Simulation summary

| Compound | Space group | Method | Result |
|---|---|---|---|
| Sr$_2$Pt$_4$ZnAl$_3$ | P-4m2 | r²SCAN | N(E$_F$) 0.40 per eV per atom |
| NdBC | P2$_1$2$_1$2$_1$ | r²SCAN | per-atom electron population of the occupied Nd(5d) states 1.9; band center ε_5d − E$_F$ of occupied Nd states -3.09 eV; per-atom electron population of the occupied B(2p) states 2.4; per-atom electron population of the occupied C(2p) states 3.3; band center ε_2p − E$_F$ of occupied C states -4.34 eV |